Formula  Space group  Method  Calculated energy gap [eV]
Mn1 O4 Tl3  P63, no. 173  HSE06  2.69